D019 Ir₃Mo, titanium incorporated on the iridium sublattice, 1 in 18
functional: r²SCAN
a: 5.505 Å
lattice parameter c: 4.396 Å
average nearest-neighbor distance at the 12-coordinate dopant site: 2.731 Å
change in cell volume per atom: 0.373 %

rhombohedral double perovskite IrLaBa₂O₆, fluorine incorporated on the oxygen sublattice, 1 in 18
functional: r²SCAN
a: 6.073 Å
lattice parameter c: 14.88 Å
mean nearest-neighbor distance d_NN of the dopant site: 2.132 Å
change in cell volume per atom: 0.693 %

CaZn7O8 (P3m1), Li substituting for Zn (site 1 of 3), 14.3% Li
functional: r²SCAN
a: 6.581 Å
lattice parameter c: 5.236 Å
average nearest-neighbor distance at the 4-coordinate dopant site: 2.026 Å
change in cell volume per atom: -1.644 %

stannite copper cadmium germanium selenide, silver incorporated on the cadmium sublattice, 1 in 5
functional: r²SCAN
a: 5.769 Å
lattice parameter c: 11.04 Å
average nearest-neighbor distance at the 4-coordinate dopant site: 2.627 Å
change in cell volume per atom: -0.509 %